Ga3Te2Se (C2/m), substitutional Cd on the Ga site (Cd_Ga) (next to 1 Ga, 2 Se and 1 Te), 1 out of 18 / PBE+D3(BJ) (remark: doubtful) / net spin moment of the cell: 0.250 μB / largest spin moment on one atom: 0.027 μB
NbWSe2Te2 (P3m1), neutral antisite Nb on the W sublattice (Nb_W), 24-atom supercell / PBE+D3(BJ) / mean outward shift of the defect site's first shell of neighbours: 0.028 Å / largest shift of a host atom: 0.040 Å
ordered W0.5Mo0.5Si2 (C2/m) / GGA-PBEsol / formation energy: -0.53 eV per atom
FeSi-type OsSi, substitutional Co on the Os site (Co_Os), with 25% cobalt / GGA-PBE / net spin moment of the cell: 1 μB / largest spin moment on one atom: 0.649 μB